DFT results

r2SCAN+rVV10 run on α-cristobalite SiO2(101) surface with 4.9 single silanol groups per nm², band of the rock of CH3 bonded to N (mixed with the antisymmetric deformation of CH3 bonded to N; N-C stretch of CH3 bonded to N; the highest in wavenumber of 3 such; one mode per cell) at the reacting site after the step O-Hf(C5H5)(NMe2)2* → O-HfH(C5H5)(NMe2)* + MeN=CH2 (earlier: HfCp(NMe2)3 binds at O-H and loses NMe2 as HNMe2), 1.6 nm² supercell (remark: the product may have lower forms) finished: share of the assigned vibration in the band = 53 %
r2SCAN+rVV10 run on otherwise H-covered Si(001)-2×1, with its top layer of Ge, band of the twist of BH2 bonded to two Ge (mixed with the wag of H bonded to B and Ge; one mode per cell) at the reacting site after the step B2H6(g) → BH3* + BH3(g) (at the two atoms of one dimer (bare Ge and bare Ge)), 2.4 nm² supercell (remark: the product may have lower forms) finished: share of the assigned vibration in the band = 59 %
r2SCAN+rVV10 run on hydroxylated monoclinic HfO2(-111), with 2.3 terminal OH and 2.3 bridging OH per nm², band of the rock of CH3 bonded to N (the highest in wavenumber of 3 such; one mode per cell) at the reacting site after the step O-H* + SiMe2(NMe2)2 → O-SiMe2(NMe2)* + HNMe2, 1.3 nm² cell (remark: the product may have lower forms) finished: share of the assigned vibration in the band = 67 %
r2SCAN+rVV10 run on α-Al2O3(0001) (hydroxylated, bridging OH: 15.3 nm⁻²), band of the bend of OH bonded to two Al (mixed with the bend of OH bonded to two Al and Mo; the 2nd highest in wavenumber of 4 such; 2 modes per cell) at the reacting site after the step O-H* + MoOCl4 → O-MoOCl3* + HCl, 1.4 nm² supercell (remark: the product may have lower forms) finished: share of the assigned vibration in the band = 67 %
r2SCAN+rVV10 run on β-Si3N4(0001) with 6.0 Cl and 6.0 NH per nm², band of the bend of NH bonded to two Si (mixed with the antisymmetric Si-N stretch of NH bonded to two Si; 9 modes per cell), 1.5 nm² supercell finished: share of the assigned vibration in the band = 80 %